We ran BEEF-vdW on rev-vdW-DF2 geometries on an ordered monolayer of the sulfonic acid C18H38O3S (R-SO3H → RSO3* + ½ H2, R = octadecyl) on bare Co(0001) (3.17 molecules per nm², 1 per cell) (remark: not checked against measurements; uncertain by about 0.2 μB) and found that its spin moment change Δm$_{s}$ of the FM slab on coating is 0.1 μB per molecule.
When a surface Ga atom (bonded to 3 As, and to C of the adsorbate; 0.1 Å below the adsorbate-free surface's top heavy atom) beside reacted GaMe3 (split into C2H6Ga (on As) and CH3 (on Ga)) on bare GaAs(110) (coverage 0.74 per nm²) is calculated with r²SCAN on r²SCAN+rVV10 geometries (remark: other products may be lower), the Ga Bader charge (ground state) is 0.89 e and the Bader charge of Ga with the core hole (hole charge included) is 0.90 e.
When a cluster of 2 Ir atoms on α-cristobalite SiO$_{2}$(101) with 4.9 surface F per nm² (lowest-energy 3D or upright configuration) is calculated with r²SCAN+rVV10, the closest Ir···Ir contact within the cluster is 2.20 Å, the shortest distance to a surface O atom is 2.35 Å, the Σq_Bader over the cluster atoms is 0.04 e, the Hirshfeld net spin population N↑ − N↓ of the cluster is 3.9 μ_B and the cluster adhesion energy referenced to the unrelaxed gas-phase cluster in its supported shape (positive means bound) is 0.74 eV.
When the elementary step cyclo[C(CH(CH$_{3}$)$_{2}$)CH$_{2}$CH$_{2}$C(CH$_{3}$)CHCH]* -> cyclo[C(CH(CH$_{3}$)$_{2}$)CHCH$_{2}$C(CH$_{3}$)CHCH]* + H* on the Ru(0001) surface is calculated with r²SCAN+rVV10//rev-vdW-DF2 (remark: the same calculation in rev-vdW-DF2 missed its lab check), the activation barrier relative to the adsorbed reactant is 0.39 eV and the apparent activation barrier, referenced to the gas-phase reactant is -2.58 eV.
We ran PBEsol ΔSCF on r²SCAN+rVV10 geometries on a Si atom (in F3Si; bonded to 3 F, and to O and F of the surface) of reacted SiF4 (split into F3Si (on Al, F and O) and F (on Al)) on amorphous Al$_{2}$O$_{3}$ with a surface fluorine density of 7.2 nm⁻² (θ = 0.90 nm⁻²) (remark: not checked against measurements; one small patch, and a learned potential made the glass; the surface is metastable, as it has a lower form; other products may be lower) and found that its Si 2p3/2 binding energy shift relative to Si bonded to 4 F in gas-phase SiF$_{4}$ is -0.99 eV.
We ran transition-state theory on r²SCAN+rVV10 on the reaction O-H* + HfCl4 → O-HfCl3* + HCl at a full inhibitor layer of butanethiol (bound by BuSH + OH* → C4H9S* + H2O; 3.1 per nm²) on amorphous Ta2O5 with 4.7 OH per nm² (1.27 nm² cell, gas at 10 Pa) (remark: not checked against measurements; an unconfirmed saddle; one patch of a glass that a learned potential made; the slab has a lower form; with estimated vibrations) and found that its Arrhenius E$_{a}$ of the reaction from the adsorbed state at 250 °C is 0.86 eV, its log10 of the forward prefactor in s⁻¹ at 250 °C, with the adsorbed state as the initial state is 13.1, its log10 of the rate constant from the adsorbed state in s⁻¹ at 250 °C is 4.8 and its log10 of the reaction probability per impingement at T = 250 °C is 0.0.
When the etch step (*Si)3SiF + H2O(g) → (*Si)2SiF(OH) + *SiH (H2O breaking the Si-Si back bond) on Si(111), with one F on each top Si atom (1.15 nm² cell) is calculated with r²SCAN+rVV10, the ZPE(TS) − ZPE(adsorbed reactant) is -0.12 eV, the change in zero-point energy from the separated reactants to the transition state is -0.06 eV, the ΔZPE for reactant adsorption is 0.06 eV and the ZPE correction to the reaction energy (separated reactants → product) is 0.02 eV.
When SiH(CH$_{3}$)$_{3}$* dissociation into SiH(CH$_{3}$)$_{2}$* and CH$_{3}$* on Ir(111) is calculated with harmonic transition-state theory on r²SCAN+rVV10//rev-vdW-DF2 (remark: the same calculation in rev-vdW-DF2 missed its lab check on barriers; it probably has a faster way to split), the log10 of the forward rate constant in s⁻¹ at 200 °C is 0.8, the log10 of the forward rate constant in s⁻¹ at 300 °C is 2.6, the log10 of the forward rate constant in s⁻¹ at 400 °C is 3.8, the lg(k$_{rev}$/s⁻¹) at 300 °C, site-normalised, unit coverages is -5.5 and the log10 γ at 300 °C, γ = reaction probability per gas-surface collision is -7.6.
When the gas-phase DEA reaction AlHF + e⁻ → AlF + H⁻ is calculated with PBE0-D3(BJ)//ωB97X-D3(BJ) (remark: not checked against measurements), the thermodynamic threshold (T = 0 K) is 0.85 eV.
We ran HSE06 ΔSCF on r²SCAN geometries on a nearest-neighbor Vac$_{N}$–In$_{Ga}$ pair in wurtzite GaN (P6$_{3}$mc) (charge +1, atom: N with 3 Ga at 1.92 to 1.94 Å and 1 In at 2.16 Å, 2.2 Å from the defect) (remark: such values missed their lab check) and found that its N 1s core-level shift relative to the perfect crystal is 0.08 eV.
We ran RPBE at r²SCAN's lattice on Na on Cu's site next to interstitial H in Cu2O (Pn-3m) (charge 0, C1 but nearly Cs symmetry, local vibrational mode: the 2nd highest of 3) and found that its vibrational frequency in the harmonic approximation is 729 1/cm.
We ran ωB97M-V/SMD//B3LYP-D4 with 12 explicit outer waters on [InCl$_{3}$(OH)(H$_{2}$O)$_{2}$]− in water (oct., spin mult. 1) and found that its net intrinsic atomic orbital charge of the outer-sphere water molecules is -0.04 e.
When barium zinc silicide (BaZn$_{2}$Si$_{2}$) (I4/mmm) (structure optimized with r2SCAN) is calculated with DFT-PBEsol, the (ρ₀λ)_a, constant mean free path is 23.6 ×10⁻¹⁶ Ω m², the product of bulk resistivity and electron mean free path for current along c, with constant mean free path is 35.6 ×10⁻¹⁶ Ω m² and the resistivity-mean free path product ρλ in the constant-λ approximation (from the orientationally averaged conductivity) is 26.6 ×10⁻¹⁶ Ω m².
We ran PBE0-D3(BJ)//ωB97X-D3(BJ) on vapor-phase SiF$_{2}$ insertion into a bond of SnCl$_{4}$ producing Sn(SiClF$_{2}$)Cl$_{3}$ and found that its 298 K reaction enthalpy is -186.3 kJ mol⁻¹.
When a Zn atom (bonded to 4 O; 3.58 Å from the defect) at an O vacancy holding two H (charge +2; as one H on metal and a hydroxyl; the missing O was bonded to 2 Ga and 1 Zn; nearest metals Ga at 1.8 Å, Ga at 1.9 Å, Zn at 2.5 Å, Zn at 3.9 Å and Ga at 3.9 Å) in amorphous InGaZnO4 is calculated with HSE06 on r²SCAN geometries (remark: such values missed their lab check; a learned potential made the glass), the ⁶⁷Zn quadrupole coupling C_Q (eQV_zz/h) is -28.1 MHz.
We ran RPBE on the Li$_{Ru}$ defect in B2 RuAl (Pm-3m) (remark: not checked against measurements) and found that its triply degenerate eigenvalue of the elastic dipole tensor (> 0 for dilatation of the crystal) is 2.0 eV.
When layered hexagonal (held flat) AlN with Sc on 50% of the cation sites (stress-free, one quasi-random Al24Sc24N48 cell) is calculated with r²SCAN+rVV10, the effective coordination number (ECN) of Al is 4.5, the average bond distance of Al to its bonded neighbors is 1.988 Å, the effective coordination number (ECN) of Sc is 4.8, the average bond distance of Sc to its bonded neighbors is 2.126 Å, the effective coordination number (ECN) of N is 4.6 and the average bond distance of N to its bonded neighbors is 2.049 Å.
When substoichiometric polar Pca2_1 HfO$_{2}$ with uncompensated oxygen vacancies occupying 1.56% of the O sublattice (fully relaxed (zero stress), Hf$_{32}$O$_{63}$ supercell, single ferroelectric domain, Voigt axes 1 ∥ long lattice vector and 3 ∥ P counted from fluorite) is calculated with r²SCAN+rVV10 (remark: not checked against measurements), the piezoelectric strain constant d$_{33}$ is -2.6 pm/V, the piezoelectric strain constant d$_{31}$ is -2.2 pm/V, the piezoelectric strain constant d$_{32}$ is -1.8 pm/V, the piezoelectric strain constant d$_{15}$ is -2.2 pm/V, the piezoelectric strain constant d$_{24}$ is 6.4 pm/V and the d33,f piezo coefficient of a clamped thin film (c-axis direction) is -3.88 pm/V.
We ran transition-state theory on rev-vdW-DF2//r²SCAN+rVV10 on the reaction O-H* + Hf(NMe2)4 → O-Hf(NMe2)3* + HNMe2 (Hf(NMe2)4 = tetrakis(dimethylamido)hafnium) at a full inhibitor layer of aniline (bound by aniline + OH* → C6H6N* + H2O; 3.6 per nm²) on wurtzite CoO(0001) with 5.7 bridging OH per nm² (a model of cobalt's native oxide) (1.40 nm² cell, gas at 10 Pa) (remark: not checked against measurements; this method nearly closes the oxide's gap; with estimated vibrations) and found that its Arrhenius E$_{a}$ of the reaction from the adsorbed state at 250 °C is 1.11 eV, its log10 of the rate constant from the adsorbed state in s⁻¹ at 250 °C is -2.9 and its log10 of the reaction probability per impingement at T = 250 °C is -16.8.
We ran B2GP-PLYP-D3(BJ)//ωB97X-D3(BJ) on gaseous Ga(NEt2)2 (name: bis(diethylamido)gallium) (remark: not checked against measurements) and found that its ionisation energy (vertical) is 6.54 eV, its adiabatic ionization energy is 5.56 eV, its EA_v is 0.88 eV, its EA_ad is 1.53 eV and its anion vertical electron detachment energy (VEDE) is 1.87 eV.
When Mg-Ta co-doped wurtzite GaN with 4.17% Mg and 2.08% Ta on the cation sites (fully relaxed Ga$_{45}$Mg$_{2}$TaN$_{48}$ supercell, one special quasi-random structure) is calculated with DFT-r2SCAN (remark: not checked against measurements), the lattice parameter a is 3.198 Å and the unit-cell edge c is 5.194 Å.
We ran DFT-r2SCAN on an O atom (bonded to 1 In and 2 Ga; 3.42 Å from the defect) at interstitial H (charge -1; as a hydroxyl; nearest metals Ga at 2.6 Å, Ga at 2.6 Å, In at 2.8 Å, Ga at 3.1 Å and Ga at 3.1 Å) in amorphous In-Ga oxide (In:Ga = 1:5) (remark: not checked against measurements; a learned potential made the glass; metals trap two of the electrons, and in HSE06 such forms are almost never as stable as charge +1; without the cell's charged background, about 0.2 eV higher per unit of positive charge; with the core hole its sign may differ) and found that its O 1s XPS binding energy shift (initial-state approximation) referenced to the mean of all O sites in the defect-free film is 0.07 eV and its initial-state O 1s core-level binding energy shift relative to the same atom in the defect-free structure is -0.12 eV.
We ran CCSD(T)//ωB97X-D3(BJ) on the gas-phase ligand-exchange reaction Ta(CH$_{3}$)$_{3}$Cl$_{2}$ + Si$_{2}$H$_{6}$ → TaH(CH$_{3}$)$_{3}$Cl + SiH$_{3}$SiH$_{2}$Cl (remark: not checked against measurements) and found that its 298 K reaction enthalpy is 100.7 kJ mol⁻¹.
When the reaction IrH(PF3)4(g) + 5 Al(CH3)3(g) + 13 H2(g) → IrAl(s) + 4 AlF3(g) + 15 CH4(g) + 4 PH3(g) is calculated with rev-vdW-DF2 (remark: this method missed its lab check, putting depositions too far uphill), the reaction energy (electronic) is -19.18 eV, the thermodynamic driving force as ΔG of reaction at 200 °C, each gas at 1 bar is -20.13 eV, the thermodynamic driving force as ΔG of reaction at 300 °C, each gas at 1 bar is -20.57 eV and the thermodynamic driving force as ΔG of reaction at 400 °C, each gas at 1 bar is -20.94 eV.